monoclinic LaCa₂SbO₆ (space group P2₁/c, #14) by r²SCANh (remark: without LO-TO splitting) => highest Γ-point phonon frequency 710 1/cm